Simulation summary

compound  case  theory  remark  result
gas-phase dissociative ionization e⁻ + BH3(PMe3) → BH2(PMe3) + H⁺ + 2 e⁻  -  B2GP-PLYP-D3(BJ)//ωB97X-D3(BJ)  not checked against measurements  thermochemical threshold Eth(0 K) 17.44 eV
c-BN  Ru in an interstitial position, in the lowest-energy configuration along its migration path  PBEsol  a rival form or path lies close; not checked against measurements  minimum principal component of the elastic dipole tensor, charge state +1, Fermi level at the valence band maximum (positive for expansion) 37.5 eV; intermediate principal value of the elastic dipole tensor (positive = expansive) for charge state +1, Fermi level at the VBM 54.6 eV; largest eigenvalue of the defect force-dipole tensor at charge +1, with the Fermi level at the valence band edge (positive when the defect expands the lattice) 77.9 eV
gas-phase dissociation NiF(dmamp) → NiF + dmamp  dmamp: 1-dimethylamino-2-methyl-2-propoxo  r2SCAN-D4//ωB97X-D3(BJ)  not checked against measurements; an electronic state is unsure  BDE(0 K) 4.67 eV
isolated neutral He–Ti atom pair  lowest state identified, negative values mean the titanium end is negative  scalar-relativistic r2SCAN  -  permanent dipole moment (PDM) at R = 0.05 Å 0.70 D; permanent dipole moment (PDM) at R = 0.07 Å 0.99 D; permanent dipole moment (PDM) at R = 0.1 Å 1.07 D; permanent dipole moment (PDM) at R = 0.125 Å 0.80 D; permanent dipole moment (PDM) at R = 0.15 Å 0.72 D; permanent dipole moment (PDM) at R = 0.2 Å 0.62 D
reaction RuOF4(g) + (CH3)2NNH2(g) → Ru(s) + CF2O(g) + HCN(g) + 5/2 H2(g) + 1/2 N2(g) + 2 HF(g)  -  ωB97M(2) with measured sublimation enthalpies  the same calculation in ωB97M-V missed its lab check  heat of reaction at 298 K (ΔH) -3.23 eV
isolated neutral Be–Ni atom pair  lowest potential curve found, separated-atom asymptote set to zero  scalar-relativistic LDA  not checked against measurements  V(r = 0.8 Å) 40.48 eV; V(r = 0.9 Å) 22.29 eV; V(r = 1 Å) 12.06 eV; V(r = 1.1 Å) 6.065 eV; V(r = 1.2 Å) 2.398 eV; V(r = 1.3 Å) 0.090 eV
isolated neutral K–Zn atom pair  lowest potential curve found, separated-atom asymptote set to zero  scalar-relativistic PBE0  not checked against measurements  V(r = 0.2 Å) 10633.2 eV; V(r = 0.25 Å) 6523.7 eV; V(r = 0.3 Å) 4196.1 eV; V(r = 0.35 Å) 2838.3 eV; V(r = 0.4 Å) 2012.2 eV; V(r = 0.45 Å) 1477.0 eV
MoH2Cp2 adsorbed on Mo(110) precovered with 6.8 O per nm²  1.75 nm² cell  rev-vdW-DF2  -  shortest bond from adsorbate Mo to surface Mo 2.60 angstrom; d_min(C–Mo), adsorbate C to surface Mo 2.23 angstrom; d_min(H–Mo), adsorbate H to surface Mo 1.92 angstrom; length of the longest C-C bond within the adsorbed species 1.51 angstrom; longest Mo–C bond in the adsorbed species 2.40 angstrom; longest Mo–H bond in the adsorbed species 1.91 angstrom
hydrogenated amorphous silicon carbonitride (SiCN:H) with 39% H (modelled as Si36N22C28H54)  one N2 molecule  PBE0-D3(BJ) on r2SCAN+rVV10 geometries  not checked against measurements; the glass is a bond-switching model; in some cells the top is approximate, as no saddle converged, or a lower path may be missing  median percolation barrier for permeation through 5 glass cells, each measured from the free gas 0.46 eV; median of ETS − E_min for diffusion over 5 cells (TS: highest point of the easiest path through the glass, min: lowest-energy site) 0.60 eV
[Mn(HO2)2(H2O)4]⁺(aq)  octahedral, quintet, ligand bound by 2 O, protonated at O ×2; ligand, in any protonation state: peroxide  ωB97M-V/SMD//B3LYP-D4 with no outer waters  -  WBI(Mn–O_ligand) 0.57; minimum manganese–water Wiberg bond index 0.14; greatest Mn–Ow Wiberg index among the water ligands 0.23
H3O⁺-mediated Y–O bond hydrolysis in Y(OH)F(H2O)–OY(OH)2(H2O) (Y2O3 cluster model) in aqueous solution  3 additional explicit water molecules, 1 M etchant, hydrolysis  ωB97M-V/SMD//B3LYP-D4  this method missed its lab check; the metal has fewer neighbors than in many solids, so may react far more easily than its film; the metal may hold too few waters; ωB97M-V's barriers on metals are below measured ones; forms with a further bridge, which can be much lower, were left out  gas-phase electronic energy component of the Gibbs free energy of activation at 25 °C 57.6 kJ mol⁻¹; implicit solvation term in ΔG‡ (25 °C) -26.6 kJ mol⁻¹; zero-point energy contribution to the Gibbs free energy of activation at 25 °C 4.9 kJ mol⁻¹; thermal enthalpy contribution to ΔG‡ at 25 °C -5.7 kJ mol⁻¹; ΔG‡ − ΔH‡ at 25 °C (entropic term, −TΔS‡) 13.7 kJ mol⁻¹
hydroxylated bixbyite Y2O3(111), with 3.1 bridging OH per nm²  reaction OH* + EtSH → SEt* + H2O (surface group's replacement), 1.94 nm² cell  RPBE//r2SCAN+rVV10  not checked against measurements; the product isn't quite the equation's; the saddle may be that of another motion  surface reaction barrier from the adsorbed reactant, E_act 0.22 eV; TS energy vs. separated reactants 0.15 eV; reverse barrier height with respect to the products in their adsorbed state 0.10 eV; overall reaction barrier, maximum energy rise from any state to a subsequent state, including product desorption 0.22 eV
Rh substituting for Pt in free-standing monolayer 1T-PtSe2  -  r2SCAN+rVV10  a lower bound, as the guest's own compounds aren't counted; not checked against measurements  energy of formation when neutral, platinum-rich, taking rhodium from its fcc crystal 0.60 eV; energy of formation when neutral, selenium-rich, taking rhodium from its fcc crystal -0.46 eV
gaseous WCl  -  PBE0-D3(BJ)  -  permanent dipole moment 3.14 D; HOMO eigenvalue -5.95 eV; theoretical HOMO/LUMO gap, ΔEH-L 3.39 eV; ZPE 2.3 kJ mol⁻¹; entropy at 298 K and standard pressure 266 J/(mol K); calculated harmonic wavenumber of the strongest IR absorption band 382 cm⁻¹
α-cristobalite SiO2(101) with 4.9 Q³ silanols/nm²  I atom (in HfI3; bonded to Hf; accepting an H bond from O; one of 3 alike) of the adsorbed product of the step O-H* + HfI4 → O-HfI3* + HI, adsorbed at an areal density of 0.61/nm²  PBEsol ΔSCF on r2SCAN+rVV10 geometries  not checked against measurements; the product may have lower forms  ΔBE(I 3d5/2) vs. I bonded to Hf in HfI4(g) -0.99 eV
interstitial H in amorphous Ga-Zn-O with an Ga/Zn atomic ratio of 1/1  average of O sites with first-shell composition Ga1Zn3  r2SCAN  a learned potential made the glass; not checked against measurements  energy offset from the mean O site, q = +1 0.06 eV
Si(100)-(2×1), with one Cl on each dimer atom, after replacing 5.1 Cl per nm² by F  removal of one surface atom as SiF4(g), 1.18 nm² cell  rev-vdW-DF2//r2SCAN+rVV10  not checked against measurements; an upper bound  ΔE_removal at the most favorable site found, with any ligands drawn from the surface 3.81 eV
gas-phase dissociative ionization e⁻ + Ta(NtBu)(NMe2)2 → Ta(NtBu)(NMe2) + NMe2⁺ + 2 e⁻  -  PBE0-D3(BJ)//ωB97X-D3(BJ)  not checked against measurements; a ground state's spin is unsure; the ion is taken intact, though it has a lower isomer  thermochemical threshold Eth(0 K) 12.62 eV
amorphous HfO2 with 6.7 OH per nm²  reaction OH* + Hhfac → hfac* + H2O (Hhfac = hexafluoroacetylacetone (enol)), 1.19 nm² cell  r2SCAN+rVV10  one patch of a glass that a learned potential made; other bonds change too  bond distance of the new Hf-O bond in the final state 2.36 angstrom
electron-attachment-induced fragmentation of vapor-phase BrCN into CN⁻ and neutral Br  parent molecule: cyanogen bromide  r2SCAN-D4//ωB97X-D3(BJ)  not checked against measurements  thermochemical threshold Eth(0 K) 0.05 eV
clean anatase TiO2(101) surface  ordered monolayer of the carboxylic acid C5H10O2 (R-COOH → RCOO* + H*, R = butyl, H* on a surface anion), coverage 5.17 molecules nm⁻², 2 per surface cell  BEEF-vdW on rev-vdW-DF2 geometries  this kind of calculation missed its lab check; such changes were mostly too negative; protons moved, so the layer isn't quite the equation's product  Φ_coated − Φ_uncoated (step in E_vac at zero band bending) -1.48 eV
vacuum-separated ZrO2 (110) slab containing 8 cation planes and constructed from the tetragonal structure (space group P42/nmc)  indexed with a = 3.6 Å, b = 3.6 Å, c = 5.2 Å, coverage of 2 H2O per 26 Å² on each surface  one-shot HSE06 on r2SCAN+rVV10 orbitals and geometries  this method missed its lab check; sensitive to the arrangement of H; the k-mesh can miss a band edge  ionization energy from the bulk VBM averaged over both surfaces 6.80 eV
the gas-phase dissociative ionization e⁻ + CH2CHO → CH2=C=O + H⁺ + 2 e⁻  parent molecule: vinoxy radical  PBE0-D3(BJ)//ωB97X-D3(BJ)  not checked against measurements  thermochemical threshold Eth(0 K) 15.18 eV
HCl adsorbed on Si-terminated PtSi(011) (axes b < a < c)  -  r2SCAN+rVV10//rev-vdW-DF2  the same calculation in rev-vdW-DF2 missed its lab check  adsorption energy ΔE_ads (exothermic negative) -0.26 eV